Simulation summary

Li2IrO3 (C2/c) by r2SCAN → total magnetic moment per atom 0.00 μ_B/atom
TiO₂ on a SiGe₃ substrate by r2SCAN (remark: a learned potential made the glass; this method failed its lab check) → dielectric layer mass density 3.211 g/cm3, optical dielectric constant of the insulator 4.547
Ni4Pd5 (I4/mmm) by r2SCAN → Ni 3d electron count per atom (filled states) 8.7, occupied Ni 3d band centre relative to EF -2.28 eV, Pd 4d electron count per atom (filled states) 9.3, occupied Pd 4d band centre relative to EF -3.00 eV
InTaO₃ (C2/m) by r2SCAN + SOC → intrinsic carrier concentration at 900 K 1.1e+15 cm^-3
Rb3P6N11 (P4132) by r2SCAN → hole polaron effective mass 5.5 m_e
Zr₃AuC₂ (P6₃/mmc) by r2SCAN → Vzz at the Au nucleus -21.5 ×10²¹ V/m², Au quadrupolar asymmetry parameter ηQ 0.00, magnitude of e²qQ/h at the Au site 285 MHz, highest pure quadrupole resonance frequency of gold 142 MHz
skutterudite LaOs₄P₁₂, Os-189 Mossbauer data by r2SCAN → Os IS (vs. 189Ir source) 0.01 mm/s, electric quadrupole interaction parameter eQV_zz for osmium 12.52 mm/s, Vzz at the Os nucleus 17.6 ×10²¹ V/m², Os quadrupolar asymmetry parameter ηQ 0.00
h-BN, C substitutional on N paired with a N vacancy by HSE06 → total magnetisation (charge state +1) 1 Bohr magnetons